Calculated properties

When a 2D sheet of NiTiCl6 (space group R3) (1 layer) is calculated with PBE+D3(BJ) (remark: doubtful), the effective mass of electrons is 7.11 m0.
When TaMn2 (space group P63/mmc) is calculated with PBEsol, the density of states within about 0.4 eV of the Fermi energy is 1.414 states/eV per atom.
We ran PBE on the (100) surface of HfZr5N6 (space group C2/m) (13.8 Å film) and found that its E_surf is 1.41 J/m2.
When FeCo2NiB2 (space group Fmm2) is calculated with PET-OMat-S (machine-learned potential) (remark: without LO-TO splitting), the highest Γ-point phonon frequency is 513 cm^-1.
When the (11-20) NiCuIn surface (space group P3m1) (6.3 Å film) is calculated with PBE, the density of states within about 0.2 eV of the Fermi energy is 0.520 states/eV per atom.
When HfCoSi (space group F-43m) is calculated with rev-vdW-DF2, the density of states within about 0.2 eV of the Fermi energy is 1.396 states/eV per atom, the mean carrier speed at the Fermi energy is 1.748 10⁵ m/s, the near-EF spin polarization is -28.62 % and the highest spin moment of any atom is 0.468 Bohr magnetons.
When a neutral nitrogen-site vacancy (next to 2 Ge and 1 Sn) in ordered Sn1.5Ge1.5N4 (space group P-6) (28-atom cell, from the pure elements) is calculated with rVV10 (remark: doubtful: it includes the strain energy of another functional's geometry), the ΔEf is 1.31 eV.
We ran LDA on the (010) surface of CdHg2Zn2Te5 (space group Cm) (6.6 Å film) and found that its E_surf is 0.34 J/m2.
We ran PET-MAD-S 1.6 (machine-learned potential) on a neutral Mo vacancy in WMoN2 (space group Pmm2) (32-atom cell, from the pure elements) and found that its ΔEf is -1.69 eV.
We ran HSE06@PBE on the (100) LiBiSeTe surface (space group Pmn21) (4.4 Å film) and found that its ionization energy is 5.19 eV.
We ran LDA on a sheet of Mo2S3Se (space group Cm) (2 layers) (remark: doubtful) and found that its ionization energy is 5.89 eV.
When a neutral N vacancy (site 4 of 4) in GaAl5N6 (space group R3) (48-atom cell, from the pure elements) is calculated with PBE, the ΔEf is 5.19 eV.
When ordered Ta0.75Nb0.25C (space group P4/mmm) is calculated with PET-MAD-S 1.6 (machine-learned potential), the shear modulus (VRH average) is 135.3 GPa, the VRH Young's modulus is 343.1 GPa, the elastic tensor component C11 is 417.0 GPa, the elastic tensor component C12 is 246.9 GPa, the elastic tensor component C13 is 73.30 GPa and the elastic tensor component C33 is 593.5 GPa.
We ran PBEsol on the (100) surface of TaNbN2 (space group Imm2) (7.2 Å film) and found that its E_surf is 3.62 J/m2.
We ran PBEsol on the (010) ordered Hf0.5Zr0.5O2 surface (space group Pc) (5.2 Å film) and found that its ionization energy is 7.33 eV.
When an oxygen substitutional on nitrogen in TaNbCN (space group P3m1) (11.1% O) is calculated with r²SCAN, the a-axis lattice constant is 2.997 angstrom, the c is 5.745 angstrom, the ⟨d⟩ from the doped site to its 6 NNs is 2.290 angstrom and the ΔV_atom/V_atom is 0.081 %.